Simulation summary

Task: estimate the r2SCAN meta-GGA result for AgAsSeS (space group Pc).
Answer: volume 22.6 Å³ per atom

Q: What does HSE06+D3 give for CuHgSeI (space group P2/m)?
A: The calculated band gap is 1.72 eV.

Q: What does r2SCAN meta-GGA give for Na5CoO2(CO3) (space group Pmm2)?
A: The formation energy is -1.53 eV per atom.

Q: What does r2SCAN meta-GGA give for KBa2BrO6 (space group Fm-3m)?
A: The density is 5.41 g/cm³, the energy above competing phases is 156 meV/atom and the cohesive energy is 3.83 eV/atom.